ordered TlGaSe$_{0.5}$Te$_{0.5}$S in Pma2, no. 28 by r2SCAN (remark: doubtful: it includes the strain energy of another functional's geometry) → energy of mixing from Tl2Ga2SeTe3 and Tl2Ga2SeS3 in the Pma2 structure 15.81 meV/atom
YSc2AlN4 in R3m by PET-MAD-S 1.6 (machine-learned potential) → volume 11.3 Å³/atom
zinc-blende Si$_{0.5}$Ge$_{0.5}$, (110) facet, 7.8 Å layer with hydrogen surface passivation by revTPSS (remark: doubtful: it includes the strain energy of another functional's geometry) → surface energy relative to the bulk and H2 molecules 0.247 J/m²
aluminum nitride (AlN) in R$\bar{3}$m, no. 166, V$_{\mathrm{N}}^{0}$, +0.8% biaxial strain in the (111) plane, 32-atom supercell by r2SCAN → net spin moment of the cell 1 μB, largest spin moment on one atom 0.034 μB